DFT results

We ran transition-state theory on rev-vdW-DF2//r2SCAN+rVV10 on the reaction C2H3O2* → C2H3O* + O* at a full inhibitor layer of acetic acid (bound by AcOH → C2H3O2* + ½ H2; 5.6 per nm²) on pristine (100) surface of TiN (1.78 nm² supercell) (remark: r2SCAN+rVV10 missed its lab check on layers' densities and losses) and found that its log10 of the rate constant of the forward reaction in s⁻¹ (250 °C) is -8.6.